First-principles data

When Si<sub>i</sub>–Ge<sub>Si</sub> in diamond cubic Si (Fd-3m) (q = +1, S = 1/2, approximate Cs symmetry) is calculated with DD-PBE0 on HSE06 geometries (remark: this charge is never the stable one), the sum of Ge atomic spin populations is 0.02 electrons and the sum of Si atomic spin populations is 0.98 electrons.
When the gas-phase ion-pair formation e⁻ + BCl2(NEtMe) → BCl(NEtMe)⁺ + Cl⁻ + e⁻ is calculated with PBE0-D3(BJ)//ωB97X-D3(BJ) (remark: not checked against measurements), the thermodynamic threshold energy at 0 K is 7.88 eV.
We ran r²SCAN+rVV10 on vacancy-compensated Zr-doped AlN in the layered hexagonal phase, kept flat, with 6.25% Zr and 2.08% vacancies per cation site (cell and ions relaxed to zero stress, single Al<sub>44</sub>Zr<sub>3</sub>N<sub>48</sub> SQS cell) (remark: not checked against measurements) and found that its unit-cell dimension a is 3.324 Å and its lattice constant c is 4.181 Å.
We ran transition-state theory with Eckart tunneling on r²SCAN-D4//ωB97X-D3(BJ) on the bimolecular oxidative-addition reaction between Pt(CH<sub>3</sub>)<sub>2</sub>(CO)(g) and NH<sub>3</sub>(g) producing PtH(CH<sub>3</sub>)<sub>2</sub>(NH<sub>2</sub>)(CO)(g) (remark: the same calculation in ωB97M-V missed its lab check on rates; may be far slower at low pressure) and found that its log10 k<sub>HPL</sub> at 100 °C (k in cm³/molecule/s) is -25.3, its log10 k<sub>HPL</sub> at 200 °C (k in cm³/molecule/s) is -22.8, its log10 k<sub>HPL</sub> at 300 °C (k in cm³/molecule/s) is -21.1 and its log10 k<sub>HPL</sub> at 400 °C (k in cm³/molecule/s) is -19.9.
We ran r²SCAN on an H atom in an interstitial position near the boundary between nitrided SiO<sub>2</sub> and 4H-SiC polar faces (d = 3.5 Å into a-SiO<sub>2</sub> from interface #1, 4H-SiC(0001) (Si face)/SiO<sub>2</sub> (nitrided), CN = 1 (to C) for q = +1, CN = 1 (to Si) for q = -1) (remark: one site in one model; its depth differs with its charge; the same calculation in HSE06 missed its lab check) and found that its U_eff = E(q+1) + E(q−1) − 2E(q) at q = 0 is -3.24 eV.
When the aqueous cleavage of the Si-N bond of Si(OPO(OH)2)(OH)2-NHSiH3 (a cluster model of nitride in phosphoric acid) by water (extra explicit H2O: 3, medium: pure water, mechanism: associative) is calculated with LC-ωPBE-D3(BJ)/SMD//B3LYP-D4 (remark: this method missed its lab check; the change with temperature is unreliable; ωB97M-V's Si-N barriers are far below those from measured etch rates), the lg(k/s⁻¹) per bond from Eyring theory in pure H2O at 80 °C is 7.4 and the lg(k/s⁻¹) per bond from Eyring theory in pure H2O at 160 °C is 8.3.
We ran B2GP-PLYP-D3(BJ)//ωB97X-D3(BJ) on gaseous BH3(OMe2) (name: (dimethyl ether)trihydridoboron) (remark: not checked against measurements) and found that its vertical ionisation energy (VIE) is 10.48 eV and its adiabatic ionization potential is 8.88 eV.
We ran r²SCAN+rVV10 on 180° domain wall on (110) in ferroelectric orthorhombic Pca2_1 Hf<sub>0.5</sub>Zr<sub>0.5</sub>O<sub>2</sub> with Si substituted for Hf at the wall (with the tetragonal pattern reversed and the polar layers in register, cations ordered in planes that alternate along c, charge 0, defect at (0.5, 0.5, 0) of the non-polar parent's cell, one defect per 74 Å² of wall) and found that its shortest bond length of Si at its most favourable position at the domain wall is 1.68 Å, its net atomic charge of Si from Bader analysis, most stable site at the DW is 3.28 e, its smallest Si bond length, lower-energy domain is 1.68 Å and its Bader partial charge of the silicon atom in its preferred domain is 3.27 e.
We ran ωB97M-V//ωB97X-D3(BJ) on gaseous Mg(vinyl)2 (name: divinylmagnesium) and found that its Mg 3s contribution to the orbital occupied by the extra electron at the optimized anion geometry is 45 %, its C 2p contribution to the orbital occupied by the extra electron at the optimized anion geometry is 9 %, its C 2s contribution to the orbital occupied by the extra electron at the optimized anion geometry is 7 %, its added-electron orbital character not attributable to occupied free-atom shells (geometry-optimized anion) is 38 % and its √⟨r²⟩ of the excess-electron orbital at the anion's equilibrium structure is 2.7 Å.
When an H atom (neighbours Ga at 1.63 Å (which has 3 O), In at 2.19 Å (4 O); nearest O at 2.57 and 2.79 Å) at an O vacancy holding one H (charge 0; as H on metal; the missing O was bonded to 1 In and 2 Ga; nearest metals In at 1.9 Å, Ga at 2.0 Å, Ga at 2.3 Å, Ga at 3.2 Å and Ga at 3.6 Å) in amorphous In-Ga oxide (In:Ga = 1:5) is calculated with LAK on r²SCAN geometries (remark: not checked against measurements; a learned potential made the glass; this form is never the stable one in HSE06), the isotropic hyperfine constant A<sub>iso</sub> of ¹H is 159 MHz, the principal value of A(¹H) with the smallest magnitude is 150 MHz, the ¹H A-tensor principal value (middle by absolute value) is 151 MHz and the largest-magnitude principal value of the ¹H hyperfine tensor is 174 MHz.
When a Cl atom (bonded to Si, and to Ta of the surface) of intact adsorbed SiMe3Cl on bare, distorted (100) surface of cubic TaN (θ = 0.65 nm⁻²) is calculated with PBEsol ΔSCF on r²SCAN+rVV10 geometries (remark: its lab check passed, but had no case like this; the thin slab distorts; the surface is metastable, as it has a lower form; the slab is probably too thin, so it may be 0.4 eV off; at best metastable, as a reacted form is lower; the hole is probably overscreened in this small cell), the binding energy of the Cl 2p3/2 photoemission line (zero at the Fermi level, calibrated using one measured line) is 201.10 eV.
We ran r²SCAN on H_i near the a-HfO<sub>2</sub>/a-InGaZn<sub>4</sub>O<sub>7</sub> interface (distance to interface 1 = 5.8 Å, in a-InGaZn<sub>4</sub>O<sub>7</sub>, CN(O) = 1 at q = +1, CN(In) = 1 at q = -1) (remark: one site in one model; one charge is only metastable; the glass itself may hold the carrier; the same calculation in HSE06 missed its lab check) and found that its E(+1/-1) − E<sub>V</sub>, with E<sub>V</sub> of amorphous InGaZn<sub>4</sub>O<sub>7</sub> is 2.24 eV.